Calculated properties

With HSE, we obtain for Mg₂TaN₃ (C2/c) a lattice constant a of 9.450 Å, a b lattice parameter of 6.153 Å, a c of 5.672 Å, a ρ_calc of 6.160 g/cm3, a mean nearest-neighbor separation of 2.005 Å and an interaxial angle β in the conventional cell of 117.4 degrees.
With PET-OMat-S (machine-learned potential), we obtain for Mn₃Ag₂ (I4/mmm) a lowest ω_opt(Γ) (< 0 if imaginary) of 72.13 cm^-1.